Simulation summary

1. PdPtGeSi [Pm, #6], (001) plane strained biaxially by +1%: PBE density of states within about 0.2 eV of the Fermi energy 0.258 states/eV per atom, elastic strain energy 1.899 meV per atom, mean in-plane stress σ∥ (positive = tensile) 1.897 GPa